Ag2CdGeS4 (Pna21), (100) surface, ending in AgCdS2 over GeS, from the bulk band edges by r²SCAN -> conduction band minimum below the vacuum level 4.8 eV
monoclinic Ca2CrNbO6 (calcium chromium niobium oxide) (P21/c), (001) face, top layer 2 O, then CrNb, from the bulk band edges by HSE -> conduction band minimum below the vacuum level 2.6 eV
C6H12N2O6P2Zn2 (P21/c), (001) surface, ending in Zn over O, from the bulk band edges by r²SCAN+rVV10 -> conduction band minimum below the vacuum level 1.6 eV
quartz-type BAsO4 (P3121), (10-11) surface, ending in half a plane of B over BO, from the bulk band edges by HSE -> conduction band minimum below the vacuum level 3.6 eV
As2S5 (Fdd2), (100) surface, ending in AsS over S, from the bulk band edges by HSE -> conduction band minimum below the vacuum level 4.0 eV
monoclinic Sr2Zn2As3 (strontium zinc arsenide) (C2/m), (111) face, top layer Sr, then Zn, from the bulk band edges by HSE -> conduction band minimum below the vacuum level 2.4 eV
(101)-oriented tetragonal InAg2BSe4 surface (I-4), top layer Se, then B, Se and In, from the bulk band edges by r²SCAN -> conduction band minimum below the vacuum level 4.8 eV
(021)-oriented orthorhombic LaC6N9 surface (Cmcm), top layer N, then 2 C, 2 N, N and 2 C, from the bulk band edges by r²SCAN -> conduction band minimum below the vacuum level 3.3 eV
orthorhombic Ba3Cu2O5 (barium copper oxide) (Immm), (112) face, top layer Cu, then O, from the bulk band edges by HSE -> conduction band minimum below the vacuum level 2.9 eV
(101)-oriented orthorhombic La2OSe2 surface (Pnma), top layer Se (out of LaSe), then La (out of LaSe) and Se, from the bulk band edges by r²SCAN+rVV10 -> conduction band minimum below the vacuum level 3.8 eV
(001)-oriented orthorhombic TaAg3Te2Se2 surface (Cmm2), top layer half a plane of Ag, then 2 Te, from the bulk band edges by HSE -> conduction band minimum below the vacuum level 2.8 eV
(100)-oriented triclinic TeO2 surface (P-1), top layer TeO, then O, from the bulk band edges by HSE -> conduction band minimum below the vacuum level 2.5 eV
(12-1)-oriented monoclinic Mn2O4B surface (P21/c), top layer O, then O, O and 2 O, from the bulk band edges by r²SCAN+U -> conduction band minimum below the vacuum level 4.0 eV
Sr2CeO4 (Pbam), (110) surface, ending in Sr over O, from the bulk band edges by HSE -> conduction band minimum below the vacuum level 0.4 eV
PbS3 (P21/m), (102) surface, ending in Pb (out of PbS) over S (out of PbS) and S, from the bulk band edges by HSE -> conduction band minimum below the vacuum level 4.0 eV
(102)-oriented tetragonal Al2MgSiN4 surface (I-42m), top layer 2 N, then MgAl2Si, from the bulk band edges by r²SCAN -> conduction band minimum below the vacuum level 2.3 eV